DFT results

formula; case; method; remark; result
a-GaZnO (Ga:Zn = 2:1); "O atom (bonded to 3 Ga and 1 Zn; 3.11 Å from the defect) at an O vacancy holding two H (charge +2; as one H on metal and a hydroxyl; the missing O was bonded to 2 Ga and 1 Zn; nearest metals Ga at 1.7 Å, Zn at 2.0 Å, Ga at 2.5 Å, Zn at 2.9 Å and Ga at 3.1 Å)"; HSE06 on r²SCAN geometries; "such values missed their lab check; a learned potential made the glass; includes a lasting rearrangement of the glass"; quadrupole coupling C_Q of ¹⁷O -1.80 MHz
SnS₂-supported SnSSe layer (S-Sn-Se bottom to top) in the registry halfway between AbC AbC and AbC BcA; stacking order: bottom → top, anions: uppercase, in-plane lattices: strained to match; optB86b-vdW; "not checked against measurements; sensitive to the choice of valence shells"; "energy relative to AbC AbC stacking 28.00 meV per unit cell; interlayer spacing between the facing atomic planes 3.088 Å"